{"formula": "Ce₂VCdAs₂O₂", "sg": "P4̄m2, No. 115", "xc": "DFT (r2SCAN)", "η of the EFG at As": 0.66}
{"formula": "Ni₂Pd₃Zn", "sg": "Cmmm, No. 65", "xc": "DFT (r2SCAN)", "Ni 3d PDOS per atom integrated over occupied states": 8.7, "barycentre of the filled part of the Ni 3d band referenced to the Fermi energy [eV]": -1.96, "Pd 4d PDOS per atom integrated over occupied states": 9.5, "barycentre of the filled part of the Pd 4d band referenced to the Fermi energy [eV]": -3.18, "Zn 3d PDOS per atom integrated over occupied states": 10, "barycentre of the filled part of the Zn 3d band referenced to the Fermi energy [eV]": -7.30}
{"formula": "BaAgSF", "sg": "P4/nmm", "case": "Ba on Ag's site, in the growth that favours it most", "xc": "r2SCAN with HSE06 band edges", "remark": "further charges may be stable", "charge-state +1 formation energy (E_F at the VB maximum) [eV]": 1.04}
{"formula": "Zr₂CuGe₄", "sg": "Cmcm, No. 63", "xc": "r2SCAN with spin–orbit coupling", "remark": "The undoped crystal's own electrons and holes change the coefficient by 10 μV/K or more up to 10²¹ per cm³ at 300 K, up to 10²¹ at 600 K and up to 10²¹ at 900 K, and the second set's often at heavier doping and lower temperature too. Those values hang on the overlap, and on giving electrons and holes the same relaxation time", "Seebeck coefficient S_c of the undoped material at 300 K [μV/K]": 4, "Seebeck coefficient S_c of the undoped material at 600 K [μV/K]": 4, "Seebeck coefficient S_c of the undoped material at 900 K [μV/K]": 5}
{"formula": "Bi₂Mg₄O₉", "sg": "P3̄c1, No. 165", "case": "p-type transport", "xc": "r2SCAN with spin–orbit coupling", "max. power factor/τ (T = 300 K) [×10¹⁰ W/(m K² s)]": 20, "max. power factor/τ (T = 600 K) [×10¹⁰ W/(m K² s)]": 24, "max. power factor/τ (T = 900 K) [×10¹⁰ W/(m K² s)]": 23}
{"formula": "InAs (100)/ZnSnAs₂ (100) stack, lattice match 3", "xc": "r2SCAN+rVV10 with dielectric-dependent hybrid r2SCAN band edges", "remark": "not checked against measurements", "valence-band edge of the film above that of the substrate [eV]": -0.11, "conduction-band edge of the film above that of the substrate [eV]": -0.45}
{"formula": "Ca₂PdZn₄Ga₃", "sg": "P4̄m2, No. 115", "xc": "DFT (r2SCAN)", "bulk-to-shear modulus ratio": 3.54}
{"formula": "La₈CoIrPt₂", "sg": "P2/m, No. 10", "xc": "DFT (r2SCAN)", "principal EFG component V_zz at the Ir site [×10²¹ V/m²]": 25.1, "η of the EFG at Ir": 0.58}
{"formula": "MgB2C2", "sg": "Cmce", "case": "Sm on Mg's site, site 8f at 0 0.22 0.49", "xc": "hybrid DFT (HSE06)", "remark": "further charges may be stable; 4f levels left out", "(+/0) defect level above the top of the valence band [eV]": 1.30, "(+/0) defect level below the bottom of the conduction band [eV]": 0.59}
{"formula": "magnesium sulfide", "sg": "R3m, No. 160", "case": "electron transport", "xc": "HSE06 with spin–orbit coupling", "Seebeck coefficient S at T = 600 K and doping concentration 1e+18 cm⁻³ [μV/K]": -410, "Seebeck coefficient S at T = 600 K and doping concentration 1e+19 cm⁻³ [μV/K]": -217}
{"formula": "MnRh₅Pt₂", "sg": "I4/mmm, No. 139", "xc": "DFT (r2SCAN)", "principal EFG component V_zz at the Pt site [×10²¹ V/m²]": 2.69, "η of the EFG at Pt": 0.06}
{"formula": "Ba₃V₄O₁₃", "sg": "C2/c, No. 15", "case": "electron transport", "xc": "r2SCAN with spin–orbit coupling", "remark": "The electrons are so heavy that they may hop rather than move in bands, which the calculation assumes", "max. power factor/τ (T = 600 K) [×10¹⁰ W/(m K² s)]": 1.0}
{"formula": "Ag8AuIn2", "sg": "C2/m", "case": "197Au Mössbauer spectrum", "xc": "DFT (r2SCAN)", "Au Mössbauer ΔE_Q [mm/s]": -0.20}
{"formula": "Ba₈PdPtAg₂", "sg": "P2/m, No. 10", "xc": "DFT (r2SCAN)", "principal EFG component V_zz at the Pt site [×10²¹ V/m²]": -5.74, "η of the EFG at Pt": 0.59}
{"formula": "Ca₇Pt₂Ag₂", "sg": "Imm2, No. 44", "xc": "DFT (r2SCAN)", "principal EFG component V_zz at the Pt site [×10²¹ V/m²]": 9.69, "η of the EFG at Pt": 0.77}
{"formula": "CaAu₃Al₇", "sg": "R3̄c, No. 167", "case": "197Au Mössbauer resonance", "xc": "DFT (r2SCAN)", "Au Mössbauer ΔE_Q [mm/s]": -1.22, "principal EFG component V_zz at the Au site [×10²¹ V/m²]": -11.1, "η of the EFG at Au": 0.50}
{"formula": "Mn₆GaC", "sg": "R3̄, No. 148", "xc": "r2SCAN with spin–orbit coupling", "m_orb(Mn) for M ∥ c [Bohr magnetons]": 0.008, "m_orb(C) for M ∥ c [Bohr magnetons]": -0.002, "orbital moment μ_L of Mn for spins parallel to [1 0.54 0] [Bohr magnetons]": 0.010, "orbital moment μ_L of C for spins parallel to [1 0.54 0] [Bohr magnetons]": -0.002}
{"formula": "BaMg₃Sn₂", "sg": "C2/m, No. 12", "case": "electron transport", "xc": "r2SCAN with spin–orbit coupling", "remark": "The undoped crystal's own electrons and holes change the coefficient by 10 μV/K or more up to 10²¹ per cm³ at 300 K, up to 10²¹ at 600 K and up to 10²¹ at 900 K, and the second set's often at heavier doping and lower temperature too. Those values, of which some even have their sign reversed, hang on the overlap, and on giving electrons and holes the same relaxation time. r2SCAN can close a real gap. HSE06 gives these bands no gap", "Seebeck coefficient S at T = 900 K and doping concentration 1e+21 cm⁻³ [μV/K]": -4}
{"formula": "skutterudite cobalt triantimonide", "case": "temperature: 300 K", "xc": "DFT (r2SCAN)", "4ph percentage of the scattering rate of heat-carrying modes": 3, "percentage of lattice thermal conductivity from wave-like tunnelling": 1}
{"formula": "LaScPt₂Al", "sg": "I4̄m2, No. 119", "xc": "DFT (r2SCAN)", "principal EFG component V_zz at the Pt site [×10²¹ V/m²]": 33.7, "η of the EFG at Pt": 0.63}
{"formula": "MgMnPt₂", "sg": "I4/mmm, No. 139", "xc": "r2SCAN with spin–orbit coupling", "m_orb(Mn) for M ∥ c [Bohr magnetons]": 0.029, "orbital moment μ_L of Mn for spins parallel to the a axis [Bohr magnetons]": 0.023}
{"formula": "CrNi5", "sg": "Cmmm", "xc": "r2SCAN with spin–orbit coupling", "magneto-crystalline anisotropy energy density K_MCA [MJ/m³]": 0.20, "magnetocrystalline anisotropy (MCA) [meV per magnetic atom]": 0.013, "magnetocrystalline anisotropy field μ₀H_A [T]": 0.54, "magnetic hardness parameter √(K/(μ₀M_s²))": 0.54, "theoretical maximum energy product [kJ/m³]": 168}
{"formula": "InV(BF₄)F₂", "sg": "P1, No. 1", "xc": "r2SCAN with spin–orbit coupling", "orbital moment μ_L of V for spins parallel to [0.43 −0.07 1] [Bohr magnetons]": -0.029, "orbital moment μ_L of V for spins parallel to [0.66 1 −0.31] [Bohr magnetons]": -0.029}
{"formula": "magnesium imide", "sg": "P6/m, No. 175", "case": "O-for-N substitution (O_{N}), 6j, frac. coords. 0.14 0.63 0, atomic μ fixed by the host's decomposition phases", "xc": "r2SCAN with HSE06 band edges", "midgap formation energy [eV]": 0.60}
{"formula": "SrSbAs", "sg": "P21/m", "case": "121Sb Mössbauer spectrum", "xc": "r2SCAN+rVV10", "η of the EFG at Sb": 0.11}
{"formula": "Nb₂FeNi₃", "sg": "P6₃/mmc, No. 194", "xc": "r2SCAN with spin–orbit coupling", "m_orb(Ni) for M ∥ c [Bohr magnetons]": 0.028, "orbital moment μ_L of Fe for spins parallel to the a axis [Bohr magnetons]": 0.049}
{"formula": "HgGa₂Po₄", "sg": "I4̄, No. 82", "xc": "r2SCAN+rVV10", "principal EFG component V_zz at the Hg site [×10²¹ V/m²]": 0.38, "η of the EFG at Hg": 0.00, "magnitude of the Hg quadrupole coupling constant [MHz]": 3.57, "highest nuclear quadrupole resonance frequency of mercury [MHz]": 1.78}
{"formula": "ZrCo4Cu", "sg": "F-43m", "xc": "DFT (r2SCAN)", "C44 [GPa]": 47.7}
{"formula": "tetragonal NdOCl (neodymium oxychloride)", "sg": "No. 129", "case": "Nd-site Fe", "xc": "r2SCAN with HSE06 band edges", "classical hole capture barrier from the configuration coordinate diagram (initial charge -1) [eV]": 0.82}
{"formula": "TiN (001) bonded to MoSi₂ (001) (molybdenum disilicide structure)", "xc": "r2SCAN+rVV10", "contact angle θ [°]": 76}
{"formula": "RbCrIO₆", "sg": "C2, No. 5", "xc": "r2SCAN with spin–orbit coupling", "orbital moment μ_L of Cr for spins parallel to [0.39 0.10 1] [Bohr magnetons]": -0.029, "orbital moment μ_L of Cr for spins parallel to [−0.03 1 −0.18] [Bohr magnetons]": -0.028}
{"formula": "K2IrBr2Cl4", "sg": "I4/mmm", "xc": "DFT (r2SCAN)", "Curie point [K]": 144, "magnetic ordering temperature in the mean-field approximation [K]": 192, "Weiss temperature θ_W [K]": 192}